{"formula": "Cl adatom defect on a suspended 1T-HfSe2 monolayer", "xc": "rev-vdW-DF2", "remark": "depends on the cell's size; not checked against measurements", "formation energy when neutral (from Cl2 gas) [eV]": -0.25}
{"formula": "surface-hydroxylated bixbyite In2O3(111) (3.4 × 10¹⁴ bridging OH/cm²) after HCl uptake of 1.1 × 10¹⁴ cm⁻²", "case": "removal of one surface atom as H2O(g), 1.78 nm² supercell", "xc": "rev-vdW-DF2//r²SCAN+rVV10", "remark": "not checked against measurements; a rebuilt layer, which a real surface needn't reach; an upper bound", "removal energy (at the easiest site found, with any ligands taken from the surface) [eV]": 1.09}